Computed values

magnesium chromium vanadium sulfide (MgCrVS<sub>4</sub>) in Imma; r2SCAN; second-order elastic constant C<sub>44</sub> 17.6 GPa; second-order elastic constant C<sub>55</sub> 37.0 GPa; second-order elastic constant C<sub>66</sub> 16.8 GPa
scandium germanide (Sc<sub>3</sub>Ge<sub>7</sub>) in Cmmm; r2SCAN; second-order elastic constant C<sub>11</sub> 163 GPa; second-order elastic constant C<sub>12</sub> 49.7 GPa; second-order elastic constant C<sub>13</sub> 72.0 GPa; second-order elastic constant C<sub>22</sub> 131 GPa; second-order elastic constant C<sub>23</sub> 51.6 GPa; second-order elastic constant C<sub>33</sub> 143 GPa
Ti5Co6Cu in Immm; r2SCAN; second-order elastic constant C<sub>11</sub> 289 GPa; second-order elastic constant C<sub>12</sub> 117 GPa; second-order elastic constant C<sub>13</sub> 92.4 GPa; second-order elastic constant C<sub>22</sub> 260 GPa; second-order elastic constant C<sub>23</sub> 120 GPa; second-order elastic constant C<sub>33</sub> 281 GPa
Ba2RhZrO6 in Fm-3m; r2SCAN; second-order elastic constant C<sub>11</sub> 311 GPa; second-order elastic constant C<sub>12</sub> 101 GPa; second-order elastic constant C<sub>44</sub> 86.4 GPa
MgPSe<sub>2</sub>S in C2/m; r2SCAN+rVV10; second-order elastic constant C<sub>44</sub> 10.2 GPa; second-order elastic constant C<sub>55</sub> 4.9 GPa; second-order elastic constant C<sub>66</sub> 38.3 GPa; second-order elastic constant C<sub>15</sub> 2.1 GPa; second-order elastic constant C<sub>25</sub> -1.7 GPa; second-order elastic constant C<sub>35</sub> -0.1 GPa
barium cobalt phosphide (BaCo<sub>8</sub>P<sub>4</sub>) in I4/m; r2SCAN; second-order elastic constant C<sub>11</sub> 262 GPa; second-order elastic constant C<sub>12</sub> 99.8 GPa; second-order elastic constant C<sub>13</sub> 98.6 GPa; second-order elastic constant C<sub>33</sub> 247 GPa; second-order elastic constant C<sub>44</sub> 103 GPa; second-order elastic constant C<sub>66</sub> 56.6 GPa
Rb2CaThSe4 in P2/m; r2SCAN+rVV10; second-order elastic constant C<sub>44</sub> 24.1 GPa; second-order elastic constant C<sub>55</sub> 23.1 GPa; second-order elastic constant C<sub>66</sub> 23.4 GPa; second-order elastic constant C<sub>15</sub> -9.3 GPa; second-order elastic constant C<sub>25</sub> 9.2 GPa; second-order elastic constant C<sub>35</sub> -0.7 GPa
Cu-Al compound Cu<sub>7</sub>Al in Fm-3m; r2SCAN; second-order elastic constant C<sub>11</sub> 190 GPa; second-order elastic constant C<sub>12</sub> 139 GPa; second-order elastic constant C<sub>44</sub> 93.9 GPa
Ca<sub>3</sub>La<sub>3</sub>(BO<sub>3</sub>)<sub>5</sub> in P6<sub>3</sub>mc; r2SCAN; second-order elastic constant C<sub>11</sub> 221 GPa; second-order elastic constant C<sub>12</sub> 88.3 GPa; second-order elastic constant C<sub>13</sub> 70.8 GPa; second-order elastic constant C<sub>33</sub> 192 GPa; second-order elastic constant C<sub>44</sub> 52.7 GPa
platinum aluminum chromium oxide (Pt<sub>2</sub>AlCrO<sub>8</sub>) in Immm; r2SCAN; second-order elastic constant C<sub>44</sub> 32.3 GPa; second-order elastic constant C<sub>55</sub> 166 GPa; second-order elastic constant C<sub>66</sub> 87.9 GPa
Bi<sub>6</sub>MgO<sub>4</sub>(PO<sub>4</sub>)<sub>4</sub> in P-1; r2SCAN; second-order elastic constant C<sub>45</sub> 12.0 GPa; second-order elastic constant C<sub>46</sub> 3.9 GPa; second-order elastic constant C<sub>56</sub> 5.7 GPa
CaMg5Se6 in C2/m; r2SCAN; second-order elastic constant C<sub>44</sub> 41.4 GPa; second-order elastic constant C<sub>55</sub> 43.0 GPa; second-order elastic constant C<sub>66</sub> 41.6 GPa; second-order elastic constant C<sub>15</sub> -0.1 GPa; second-order elastic constant C<sub>25</sub> -0.6 GPa; second-order elastic constant C<sub>35</sub> -0.5 GPa
calcium bismuth oxide (Ca<sub>6</sub>BiO<sub>8</sub>) in Fm-3m; r2SCAN; second-order elastic constant C<sub>11</sub> 186 GPa; second-order elastic constant C<sub>12</sub> 56.9 GPa; second-order elastic constant C<sub>44</sub> 63.8 GPa
CaLaCu2 in P21/m; r2SCAN; second-order elastic constant C<sub>44</sub> 21.7 GPa; second-order elastic constant C<sub>55</sub> 17.9 GPa; second-order elastic constant C<sub>66</sub> 25.7 GPa; second-order elastic constant C<sub>15</sub> 2.3 GPa; second-order elastic constant C<sub>25</sub> 4.0 GPa; second-order elastic constant C<sub>35</sub> 3.8 GPa
Na<sub>2</sub>CuSi<sub>4</sub>O<sub>10</sub> in P-1; r2SCAN; second-order elastic constant C<sub>44</sub> 24.7 GPa; second-order elastic constant C<sub>55</sub> 37.9 GPa; second-order elastic constant C<sub>66</sub> 39.5 GPa; second-order elastic constant C<sub>14</sub> -1.2 GPa; second-order elastic constant C<sub>15</sub> 12.4 GPa; second-order elastic constant C<sub>16</sub> -9.5 GPa
C4H14N2O11S2U in C2/c; r2SCAN+rVV10; second-order elastic constant C<sub>11</sub> 49.0 GPa; second-order elastic constant C<sub>12</sub> 35.0 GPa; second-order elastic constant C<sub>13</sub> 25.6 GPa; second-order elastic constant C<sub>22</sub> 56.0 GPa; second-order elastic constant C<sub>23</sub> 24.0 GPa; second-order elastic constant C<sub>33</sub> 90.7 GPa
titanium rhodium telluride (Ti<sub>6</sub>RhTe<sub>2</sub>) in P-62m; r2SCAN; second-order elastic constant C<sub>11</sub> 212 GPa; second-order elastic constant C<sub>12</sub> 108 GPa; second-order elastic constant C<sub>13</sub> 89.0 GPa; second-order elastic constant C<sub>33</sub> 192 GPa; second-order elastic constant C<sub>44</sub> 70.1 GPa
Tl<sub>2</sub>CN<sub>2</sub> in P-1; r2SCAN+rVV10; second-order elastic constant C<sub>45</sub> -2.0 GPa; second-order elastic constant C<sub>46</sub> 1.1 GPa; second-order elastic constant C<sub>56</sub> 1.3 GPa
tetragonal BaSrRh2N2 in P-4m2, tetragonal; r2SCAN; second-order elastic constant C<sub>11</sub> 289 GPa; second-order elastic constant C<sub>12</sub> 46.9 GPa; second-order elastic constant C<sub>13</sub> 50.3 GPa; second-order elastic constant C<sub>33</sub> 125 GPa; second-order elastic constant C<sub>44</sub> 31.0 GPa; second-order elastic constant C<sub>66</sub> 24.5 GPa
yttrium platinum antimonide (YPt<sub>9</sub>Sb<sub>2</sub>) in P4/mmm; r2SCAN; second-order elastic constant C<sub>11</sub> 257 GPa; second-order elastic constant C<sub>12</sub> 167 GPa; second-order elastic constant C<sub>13</sub> 176 GPa; second-order elastic constant C<sub>33</sub> 253 GPa; second-order elastic constant C<sub>44</sub> 58.1 GPa; second-order elastic constant C<sub>66</sub> 34.3 GPa
copper tin sulfide (Cu<sub>2</sub>SnS<sub>3</sub>) in Imm2; r2SCAN; second-order elastic constant C<sub>11</sub> 122 GPa; second-order elastic constant C<sub>12</sub> 38.2 GPa; second-order elastic constant C<sub>13</sub> 64.7 GPa; second-order elastic constant C<sub>22</sub> 126 GPa; second-order elastic constant C<sub>23</sub> 60.0 GPa; second-order elastic constant C<sub>33</sub> 97.6 GPa
yttrium zinc sulfide (Y<sub>2</sub>ZnS<sub>4</sub>) in Pnma; r2SCAN; second-order elastic constant C<sub>11</sub> 99.3 GPa; second-order elastic constant C<sub>12</sub> 50.9 GPa; second-order elastic constant C<sub>13</sub> 51.1 GPa; second-order elastic constant C<sub>22</sub> 109 GPa; second-order elastic constant C<sub>23</sub> 51.2 GPa; second-order elastic constant C<sub>33</sub> 120 GPa
LaInTeO<sub>6</sub> in P-31c; r2SCAN; second-order elastic constant C<sub>11</sub> 241 GPa; second-order elastic constant C<sub>12</sub> 126 GPa; second-order elastic constant C<sub>13</sub> 92.1 GPa; second-order elastic constant C<sub>33</sub> 149 GPa; second-order elastic constant C<sub>44</sub> 60.0 GPa; second-order elastic constant C<sub>15</sub> 20.0 GPa
potassium iridium hydride (K<sub>3</sub>Ir<sub>2</sub>H<sub>9</sub>) in P6<sub>3</sub>/mmc; r2SCAN; second-order elastic constant C<sub>11</sub> 38.0 GPa; second-order elastic constant C<sub>12</sub> 14.8 GPa; second-order elastic constant C<sub>13</sub> 9.8 GPa; second-order elastic constant C<sub>33</sub> 47.7 GPa; second-order elastic constant C<sub>44</sub> 8.4 GPa
SrZnOS in Pnma; r2SCAN; second-order elastic constant C<sub>11</sub> 148 GPa; second-order elastic constant C<sub>12</sub> 25.8 GPa; second-order elastic constant C<sub>13</sub> 37.2 GPa; second-order elastic constant C<sub>22</sub> 122 GPa; second-order elastic constant C<sub>23</sub> 53.1 GPa; second-order elastic constant C<sub>33</sub> 94.3 GPa
Y<sub>3</sub>CTe in Cmcm; r2SCAN; second-order elastic constant C<sub>44</sub> 55.0 GPa; second-order elastic constant C<sub>55</sub> 59.5 GPa; second-order elastic constant C<sub>66</sub> 62.1 GPa
Co-Ir compound Co<sub>5</sub>Ir<sub>4</sub> in I4/mmm; r2SCAN; second-order elastic constant C<sub>11</sub> 480 GPa; second-order elastic constant C<sub>12</sub> 109 GPa; second-order elastic constant C<sub>13</sub> 216 GPa; second-order elastic constant C<sub>33</sub> 361 GPa; second-order elastic constant C<sub>44</sub> 173 GPa; second-order elastic constant C<sub>66</sub> 72.9 GPa
barium strontium zinc fluoride (Ba<sub>2</sub>SrZn<sub>3</sub>F<sub>12</sub>) in R-3m; r2SCAN; second-order elastic constant C<sub>11</sub> 101 GPa; second-order elastic constant C<sub>12</sub> 57.4 GPa; second-order elastic constant C<sub>13</sub> 50.0 GPa; second-order elastic constant C<sub>33</sub> 112 GPa; second-order elastic constant C<sub>44</sub> 19.6 GPa; second-order elastic constant C<sub>14</sub> 6.0 GPa
hafnium vanadium selenide (HfVSe<sub>4</sub>) in C2/m; r2SCAN+rVV10; second-order elastic constant C<sub>46</sub> -7.2 GPa
calcium gallium phosphide (Ca<sub>3</sub>Ga<sub>2</sub>P<sub>4</sub>) in C2/c; r2SCAN; second-order elastic constant C<sub>44</sub> 30.9 GPa; second-order elastic constant C<sub>55</sub> 38.1 GPa; second-order elastic constant C<sub>66</sub> 41.1 GPa; second-order elastic constant C<sub>15</sub> -1.5 GPa; second-order elastic constant C<sub>25</sub> -1.6 GPa; second-order elastic constant C<sub>35</sub> -10.7 GPa
CrHfTaO6 in P42nm; r2SCAN+U; second-order elastic constant C<sub>11</sub> 294 GPa; second-order elastic constant C<sub>12</sub> 203 GPa; second-order elastic constant C<sub>13</sub> 157 GPa; second-order elastic constant C<sub>33</sub> 472 GPa; second-order elastic constant C<sub>44</sub> 112 GPa; second-order elastic constant C<sub>66</sub> 224 GPa
SrCoGe in P4/nmm; r2SCAN+rVV10; second-order elastic constant C<sub>11</sub> 97.9 GPa; second-order elastic constant C<sub>12</sub> 3.0 GPa; second-order elastic constant C<sub>13</sub> 17.4 GPa; second-order elastic constant C<sub>33</sub> 27.4 GPa; second-order elastic constant C<sub>44</sub> 20.0 GPa; second-order elastic constant C<sub>66</sub> 37.9 GPa